First-principles data

GGA-PBEsol gives spinel CoNi2O4 (Fd-3m) (remark: doubtful) a N(E) within ~0.4 eV of EF of 0.401 states/eV per atom, a spin polarisation near the Fermi level of -80.65 % and a maximum local spin moment of 2.303 Bohr magnetons.

r2SCAN+rVV10 predicts that MoPt3Te8 (C2/m) has a ⟨d⟩ from the Te site to its 3 NNs of 2.709 Å.